DFT results

Ti3Ir3SiGe2 (P-62m)
functional: r²SCAN
remark: doubtful: the cell and its end members may not have kept one structure
ΔE_mix vs. P-62m TiIrGe and P-62m TiIrSi: -22.54 meV per atom